Computed values

Calculations on Ta4NbC5 (P-6m2) with PBEsol (remark: without LO-TO splitting) yield a top optical phonon of 684 cm⁻¹.

Calculations on RhCo₄Ni (#8) (+3% (001) biaxial strain) with PET-OMat-S (machine-learned potential) yield a volume of 11.8 Å³ per atom.

With PBEsol, we obtain for Al₂AsSb (#156) a transverse speed of sound in a polycrystal of 2.872 km/s and an elastic Debye temperature of 321.5 K.

With PBE0, we obtain for CuPt-ordered GaAlAs₂ (#160) a calculated band gap of 2.43 eV.

Calculations on TeSe (#154) (+0.8% (0001) biaxial strain) with PBE+D3(BJ) yield a strain normal to the (0001) plane of -0.536 %.

With PBE, we obtain for cubic gallium antimonide a volume of 29.9 Å³ per atom.

With PBEsol, we obtain for Li₂BiNbO₆ (#38) (uniaxial strain ∥ [010]: -1.5%) a volume of 15.0 Å³ per atom.

Calculations on Hf2NbC3 (P-3m1) with PBE yield a calculated band gap of 0.00 eV.

Calculations on HgZnS₂ (#156) with PBEsol yield a calculated band gap of 0.22 eV.

With r2SCAN, we obtain for CoNiSi₄ (#166) ([112̄0] axis strained by +1.5%, remaining dimensions unchanged) (remark: doubtful: it includes the strain energy of another functional's geometry) an energy relative to the unstrained cell of 8.588 meV/atom.

Calculations on CdSnSSe (#160) with PBEsol yield a bulk modulus of 66 GPa.

With PBE, we obtain for Sc₃InN₄ (#65) (uniaxial strain ∥ [001]: -1%) a lattice constant a of 6.419 Å, a lattice constant b of 9.193 Å, a lattice constant c of 3.198 Å, a density of 5.380 g/cm³, a mean distance to the nearest neighbour of 2.248 Å and a shortest distance from In to its first shell of neighbours of 2.303 Å.